| compound | space group | case | functional | remark | result |
|---|---|---|---|---|---|
| Zn2PbSnS4 | P2/m | - | rMS-RPBEl | doubtful: it includes the strain energy of another functional's geometry | formation energy from the elements -0.30 eV atom⁻¹ |
| orthorhombic platinum silicide | Pnma, no. 62 | (100) in-plane biaxial strain of +3% | DFT-HSE06 | - | lowest optical phonon frequency at Γ (imaginary shown as negative) -33.72 cm-1 |